adsorbed Al(C2H5)2Cl on Al-terminated Ni2Al3(10-11) | detailed balance with unit sticking on r2SCAN+rVV10//rev-vdW-DF2 (remark: the same calculation in rev-vdW-DF2 missed its lab check on binding energies) | desorption rate constant at 200 °C, log10(k/s⁻¹) -2.6 | desorption rate constant at 300 °C, log10(k/s⁻¹) 0.8 | desorption rate constant at 400 °C, log10(k/s⁻¹) 3.2
Al(iPr-amd)Cl2 adsorbed on Al-terminated θ-CuAl2(001), iPr-amd: N,N'-diisopropylacetamidinate | detailed balance with unit sticking on r2SCAN+rVV10//rev-vdW-DF2 (remark: the same calculation in rev-vdW-DF2 missed its lab check on binding energies) | desorption rate constant at 400 °C, log10(k/s⁻¹) 10.6
HN(CH3)2 adsorbed on η2-CuAl(001) terminated by Al and Cu (axes b < c < a) | detailed balance with unit sticking on rev-vdW-DF2 (remark: this method missed its lab check on binding energies) | desorption rate constant at 200 °C, log10(k/s⁻¹) 3.1 | desorption rate constant at 300 °C, log10(k/s⁻¹) 5.4 | desorption rate constant at 400 °C, log10(k/s⁻¹) 7.1